Calculated properties

We ran r2SCAN meta-GGA on Sr2GeP4 (Fdd2, No. 43) and found that its r2SCAN-calculated ε_inf is 20.57.
When BiLuF6 (P21/m, No. 11) is calculated with r2SCAN meta-GGA, the r2SCAN-calculated ε_inf is 2.96.
When BeCl2 (I-43m, No. 217) is calculated with r2SCAN meta-GGA, the r2SCAN-calculated ε_inf is 2.34.
We ran r2SCAN meta-GGA on PtBa2H6 (Cmce, No. 64) and found that its r2SCAN-calculated ε_inf is 5.70.
When Na2CdO2 (C2/c) is calculated with r2SCAN meta-GGA, the r2SCAN-calculated ε_inf is 3.71.
When BiK6H2Br (Pmn21, No. 31) is calculated with r2SCAN meta-GGA, the r2SCAN-calculated ε_inf is 4.25.
We ran r2SCAN meta-GGA on NaSiBO4 (Pca21, No. 29) and found that its r2SCAN-calculated ε_inf is 2.47.
We ran r2SCAN meta-GGA on AlZnAsTe (Pmn21, No. 31) and found that its r2SCAN-calculated ε_inf is 8.23.
When VLiK2O4 (C2/m, No. 12) is calculated with r2SCAN meta-GGA, the r2SCAN-calculated ε_inf is 2.78.
We ran r2SCAN meta-GGA on cubic CsGeCl3 and found that its r2SCAN-calculated ε_inf is 5.88.
We ran r2SCAN meta-GGA on RhKCs2F6 (Fm-3m, No. 225) and found that its r2SCAN-calculated ε_inf is 2.42.
We ran r2SCAN meta-GGA on Pa2SrO6 (P63/mcm, No. 193) and found that its r2SCAN-calculated ε_inf is 3.68.